Simulation summary

Calculations on a two-dimensional (2D) nanosheet of ordered Cd0.5Mg0.5Cl2 (C2/m) (number of layers: 2) with PBE+D3(BJ) yield a cleavage energy Ecl of 0.20 J/m2. With PBE+D3(BJ), we obtain for a two-dimensional (2D) nanosheet of MoZrS4 (Pmmn) (number of layers: 2) a cleavage energy Ecl of 0.53 J/m2.